First-principles data

According to hybrid DFT (HSE06), a Ca-for-Si substitution in 4H-carborundum (4H polytype, charge -1, spin 1/2, on the quasi-cubic site of Si, about Cs symmetry, nucleus: C with 3 Si at 1.80 to 1.81 Å and 1 Ca at 2.23 Å, 3.76 Å from the atom with the most spin, mean of 2 alike) has a carbon-13 contact hyperfine coupling of 3.06 MHz, a ¹³C anisotropic hyperfine parameter b (A∥ = a + 2b) of 3.82 MHz, a net spin within the atom's Voronoi cell of 0.036 electrons, an integrated s spin density inside the atomic PAW sphere of 0.001 electrons and a p contribution to the site's PAW-sphere spin magnetisation of 0.020 electrons.